[rev-vdW-DF2] β-Si3N4(0001) with 6.0 OH and 6.0 NH per nm², band of the torsion of CH3 bonded to N (mixed with the skeletal bend at Hf bonded to three N and O; 3 modes per cell) at the reacting site after the step O-H* + Hf(NMe2)4 → O-Hf(NMe2)3* + HNMe2, 1.5 nm² cell (remark: not checked against measurements; the product may have lower forms; less sure, as it couples to atoms that were held): infrared intensity I⊥ (per cell, field perpendicular to the surface plane) = 28 km/mol
[r2SCAN] amorphous In-Ga oxide (In:Ga = 1:5), O atom (bonded to 1 In and 2 Ga; 2.84 Å from the defect) at an O vacancy holding two H (charge 0; as two H on metals; the missing O was bonded to 1 In and 2 Ga; nearest metals Ga at 2.0 Å, In at 2.0 Å, Ga at 2.4 Å, Ga at 3.0 Å and Ga at 3.2 Å) (remark: such values missed their lab check; a learned potential made the glass; the sign means little, as η is near 1): electric quadrupole coupling constant C_Q of the O-17 nucleus = 4.18 MHz, electric field gradient asymmetry parameter = 0.92
[HSE06] o-hafnia (No. 29), C_{O}, O site with Hf coordination number 4 and average bond distance 2.18 Å, supercell moment 1 μB for charge +5, 0 μB for charge +4 (remark: it has rearranged away from the named sites; one charge is never the lowest (negative U); an unsure charge correction; a lower structure may be missing): transition level (+5/+4) above Ev = 1.63 eV, transition level (+5/+4) below Ec = 4.46 eV
[HSE06 + one-dimensional multiphonon theory] sinoite (disilicon dinitride oxide), vanadium replacing silicon, overall spin moment 0 μB when the defect charge is +1, 1 μB when it is 0 (remark: depends on where the coupling is taken; such values missed their lab check badly, and real capture can be far faster): hole capture cross-section σp at room temperature via direct multiphonon emission, defect charge q = 0 before capture = 1.1e-19 cm², hole capture cross-section σp at 150 K via direct multiphonon emission, defect charge q = 0 before capture = 1.2e-19 cm², hole capture cross-section σp at 450 K via direct multiphonon emission, defect charge q = 0 before capture = 1.3e-19 cm², hole capture coefficient Cp at room temperature by direct multiphonon capture, initial charge state 0 = 8.6e-13 cm³/s, apparent activation energy Eσ for hole capture at charge 0, from the cross-section near 300 K = 0.00 eV
[r2SCAN with HSE06 band edges] HfSiO4 (I41/amd), Ba on Si's site, in the growth that favours it most, with chemical potentials relative to the elements of -5.95 eV for Ba and -7.1 eV for Si (remark: not converged with the cell's size; an unsure finite-size correction; not checked against measurements): defect formation energy of the +4 charge state for EF at the valence band edge = 6.33 eV
[HSE06 ΔSCF on r2SCAN+rVV10 geometries] hydroxylated monoclinic ZrO2(-111), with 4.5 bridging OH per nm², C atom (bonded to 3 H and Al; C-Al 1.99 Å) of intact adsorbed AlMe2Cl, coverage 0.75 per nm² (remark: its lab check passed, but had no case like this; partly dissociated, with a bond stretched by over 18%; a bond of the surface opens): C 1s BE (vs. E_vac of the adsorbate-free surface, one-point calibration to experiment) = 288.08 eV
[r2SCAN on r2SCAN+rVV10 geometries] hydroxylated wurtzite ZnO(0001), with 5.6 bridging OH per nm², surface O atom (bonded to H and Zn, and to Sn of the adsorbate; donating an H bond to O; 0.6 Å above the adsorbate-free surface's top heavy atom) beside the adsorbed product of the step O-SnMe(NMe2)2* + H2O → O-SnMe(NMe2)(OH)* + HNMe2 (earlier: SnMe(NMe2)3 binds at O-H and loses NMe2 as HNMe2), coverage 0.92 per nm² (remark: the slab has an unscreened polarization field; the product may have lower forms): ground-state partial charge on O from Bader analysis = -1.32 e, atoms-in-molecules (AIM) charge on O with the core vacancy present and its charge counted = -0.86 e
[rev-vdW-DF2 on r2SCAN+rVV10 geometries] one C atom on ML h-BN (freestanding, no defects) (remark: r2SCAN+rVV10 missed the one such barrier measured; bonds of the sheet break open; partly strain, at r2SCAN+rVV10's lattice constant): saddle-point energy for passage through the sheet relative to the isolated atom = 0.46 eV
[ωB97M(2) with measured sublimation enthalpies] reaction Co(EtCp)2(g) + 14 H2O2(g) → Co(s) + 14 CO2(g) + 23 H2(g) (remark: the same calculation in ωB97M-V missed its lab check): ΔrH(298 K) = -38.15 eV
[HSE06 ΔSCF on r2SCAN+rVV10 geometries] hydroxylated anatase TiO2(001), with 4.7 terminal OH per nm², N atom (in C8H26N4Zr; bonded to 2 C and Zr; one of 2 alike) of reacted Zr(NMe2)4 (turned into C8H26N4Zr (with H2 from the slab, on O)), coverage 0.78 per nm² (remark: not checked against measurements; the real surface's full reconstruction is left out; other products may be lower): N 1s XPS chemical shift referenced to nitrogen bonded to 2 C and Zr in gaseous tetrakis(dimethylamido)zirconium(IV) = 0.31 eV
[r2SCAN] Si dangling bond (backed by three C) with Sb in place of the Si near the interface of nitrided SiO2 on the polar faces of 4H-SiC, depth 0.7 Å into 4H-SiC measured from interface 1, the (0001) Si face of 4H-SiC facing nitrided SiO2 (remark: one site in one model; one charge is only metastable; the same calculation in HSE06 missed its lab check): trap energy ET − EV for the +1/0 transition, with EV of 4H-SiC = -0.30 eV
[PBEsol] diffusion of the pair of substitutional Zr and a vacancy on Al sites along the Σ5 (310)[001] symmetric tilt grain boundary in CsCl-type IrAl (remark: not checked against measurements): ΔE_seg (reference: same defect in bulk IrAl, negative = segregation favored) = -2.10 eV
[HSE06 on r2SCAN geometries] a-InGaZnO (In:Ga:Zn = 2:1:1), O atom (bonded to 4 In; 3.39 Å from the defect) at an O vacancy holding one H (charge +1; as H on metal; the missing O was bonded to 1 In, 2 Ga and 1 Zn; nearest metals Ga at 1.8 Å, Zn at 1.8 Å, In at 2.2 Å, Ga at 2.9 Å and In at 3.7 Å) (remark: such values missed their lab check; a learned potential made the glass): electric quadrupole coupling constant C_Q of the O-17 nucleus = 3.00 MHz
[r2SCAN] 4H-silicon carbide, (Ga_{Si}–Ga_{Si}) defect complex, 4H polytype, 0 charge state, Si site with 4 C neighbors at 1.89–1.90 Å (remark: the ground state's spin is unsure): C Bader charge (one atom, 1.3 Å from the defect center) = -2.08 e, C Bader charge averaged over 4 atoms located 2.5 Å from the center of the defect = -2.51 e, Si Bader charge averaged over 2 atoms located 2.7 Å from the center of the defect = 2.79 e, Bader charge of one C atom 3.4 Å from the defect center (lower value of the 2 types at that distance) = -2.45 e, partial charge q from Bader analysis of one C atom 3.4 Å away from the defect center, the higher in signed value of 2 types there = -2.39 e, Si Bader charge averaged over 2 atoms located 3.4 Å from the center of the defect = 2.78 e
[LAK on r2SCAN geometries] amorphous gallium zinc oxide with an atomic Ga:Zn ratio of 1:5, Zn atom (neighbours O at 1.93, 1.97 and 2.04 Å; nearest metal Zn at 2.75 Å; 2.04 Å from the defect) at an O vacancy holding one H (charge 0; as H on metal; the missing O was bonded to 4 Zn; nearest metals Zn at 2.0 Å, Zn at 2.0 Å, Zn at 2.1 Å, Zn at 2.3 Å and Zn at 3.5 Å) (remark: a learned potential made the glass; it may ionize in a larger cell; this form is never the stable one in HSE06): atomic s spin population ρs in the PAW sphere = 0.068 electrons, spin-up minus spin-down p occupancy of the atom's PAW sphere = 0.059 electrons, d spin density integrated over the atom's PAW sphere = 0.006 electrons
[r2SCAN] non-crystalline In2O3, O atom (bonded to 4 In; 3.55 Å from the defect) at an O vacancy holding two H (charge +2; as one H on metal and a hydroxyl; the missing O was bonded to 4 In; nearest metals In at 2.1 Å, In at 2.1 Å, In at 2.4 Å, In at 2.6 Å and In at 3.5 Å) (remark: such values missed their lab check; a learned potential made the glass): electric quadrupole coupling constant C_Q of the O-17 nucleus = 1.90 MHz, electric field gradient asymmetry parameter = 0.83
[RPBE at r2SCAN's lattice] rhombohedral LAO, (Va_{Al}–N_{O}) defect complex, C1 geometry, q = +2: ⟨d(N–O)⟩ over 2 O neighbors of the defect N = 1.282 angstrom
[PBEsol on HSE06 geometries] cubic yttria, (N_{O}–Ca_{Y}) defect complex, charge +1, spin 1/2, on the Y site with 6 O at a mean 2.28 Å, about C1 symmetry, nucleus: Y with 6 O at 2.24 to 2.35 Å, 5.01 Å from the atom with the most spin (remark: the isotropic part lacks core polarization): ⁸⁹Y Fermi contact coupling a_iso = -2.37 MHz, axial component b of the ⁸⁹Y hyperfine tensor (where A∥ = a + 2b) = -0.27 MHz
[transition-state theory on r2SCAN+rVV10] silanol-terminated SiO2(101) in the α-cristobalite structure, αOH = 4.9 OH/nm² (single silanols only), reaction O-Hf(C5H5)(NMe2)2* + MeOH → O-Hf(C5H5)(NMe2)(OMe)* + HNMe2 (co-reactant's ligand exchange; following O-H* + HfCp(NMe2)3 → O-Hf(C5H5)(NMe2)2* + HNMe2; the grafted Hf is bonded to one O of the surface), 1.63 nm² supercell (remark: this method missed its lab check on barriers; a higher saddle may lie on the way; a lower path may exist): log10 of the rate coefficient in s⁻¹ for crossing the barrier out of the adsorbed state at 400 °C = 9.4
[r2SCAN] tungsten mononitride (WN) (No. 221), interstitial osmium diffusion: net atomic charge of Os from Bader analysis, lowest-energy state = 0.58 e, magnetic moment of Os in the lowest-energy state = 0 μ_B, relaxation volume in the lowest-energy state = 7.4 Å^3, closest Os-N contact in the lowest-energy structure = 2.04 angstrom
[r2SCAN-D4//ωB97X-D3(BJ)] gaseous Sb(NEtMe)2(OH), name: bis(ethylmethylamido)(hydroxo)antimony (remark: not checked against measurements): vertical ionization energy = 7.32 eV, IE_ad = 6.83 eV
[r2SCAN] silicon (Si), (Si_{i}–Bi_{Si}) defect complex, μ_tot(q = +2) = 1 μB, μ_tot(q = +1) = 0 μB, q = +2 in a metastable atomic configuration (remark: one charge is never the lowest (negative U); the pair isn't bound at some charges; one vibration describes it poorly; from an extrapolated curve; such barriers missed their lab check, and real ones can be far lower): non-radiative electron-capture barrier by Marcus theory, starting from charge state +2 = 0.05 eV, Marcus barrier for hole capture in charge state +1 = 0.07 eV
[r2SCAN] amorphous indium zinc oxide with an atomic In:Zn ratio of 1:3, O atom (bonded to 4 Zn; 3.23 Å from the defect) at interstitial H (charge +1; as a hydroxyl; nearest metals Zn at 2.4 Å, Zn at 2.4 Å, Zn at 2.5 Å, Zn at 2.5 Å and In at 3.0 Å) (remark: such values missed their lab check; a learned potential made the glass; includes a lasting rearrangement of the glass): electric quadrupole coupling constant C_Q of the O-17 nucleus = -1.31 MHz, electric field gradient asymmetry parameter = 0.39
[HSE06 on r2SCAN+rVV10 geometries] B3-type GaN with cation-site occupancies of 12.5% Be and 12.5% Ti, no applied stress, one SQS realization with cell contents Ga36Be6Ti6N48 (remark: not checked against measurements): VBM position with the wurtzite VBM as zero, anion-aligned = -0.31 eV, CBM relative to wurtzite CBM (aligned at the anions) = 0.26 eV